Calculated properties

FeSnSe2 [P4/nmm] by DFT (PBE) -> largest atomic moment 2.69 μB, magnetisation 0.00 T, size of the spin polarisation at Fermi level 0.0 %, lead of parallel spins over the best other order -315 meV per magnetic atom
LiBaF3 [Pm-3m] by DFT (r2SCAN) -> electronic permittivity by r2SCAN 2.50
orthorhombic Bi8Ni8Cs [Cmmm, No. 65] by r2SCAN+rVV10 -> energy of formation 0.07 eV per atom
Na2MgSn [P63/mmc] by r2SCAN+rVV10 -> density 2.88 g/cm³, energy above competing phases -35 meV/atom, cohesive energy 2.17 eV/atom
tetragonal PdIr2Si [I4/mcm, No. 140] by DFT (PBE) -> energy of formation -0.41 eV per atom
Rb3CrO(CO3)2 [Cmmm] by r2SCAN+U -> largest atomic moment 2.24 μB, magnetisation 0.00 T, lead of parallel spins over the best other order -131 meV per magnetic atom
rhombohedral Ni3V2Si [R-3m, No. 166], compare: mixture by DFT-LDA -> volume in LDA 11.08 Å³ per atom, formation energy in LDA -0.410 eV per atom, largest moment on an atom in LDA 0.15 μB
orthorhombic Pt4CsSb2 [Cmmm, No. 65] by r2SCAN+rVV10 -> energy of formation -0.38 eV per atom
hexagonal MoTlLiO4 [P6_3, No. 173] by hybrid DFT (HSE06) -> theoretical band gap 4.92 eV
tetragonal Al3LiNa2P4 [P-4m2, No. 115] by hybrid DFT (HSE06) -> theoretical least direct gap 0.83 eV, density 2.22 g/cm³, energy above competing phases 183 meV/atom
hexagonal SnAgSr [P6_3/mmc, No. 194] by DFT (r2SCAN) -> energy of formation -0.51 eV per atom
rhombohedral SnPb3Sb2Te4 [R-3m, No. 166] by r2SCAN+rVV10 -> energy of formation -0.30 eV per atom